First-principles data

YIr2O6 [P-31m] by r2SCAN meta-GGA (remark: without scattering by spins) => lattice thermal conductivity along a at 300 K by the Boltzmann equation in r2SCAN 11.29 W/(m K), lattice thermal conductivity along b at 300 K by the Boltzmann equation in r2SCAN 11.29 W/(m K), lattice thermal conductivity along c at 300 K by the Boltzmann equation in r2SCAN 7.09 W/(m K), mean lattice thermal conductivity with one isotope of each element at 300 K by the Boltzmann equation in r2SCAN 9.92 W/(m K), lattice thermal conductivity in its best direction at 300 K by the Boltzmann equation in r2SCAN 11.29 W/(m K)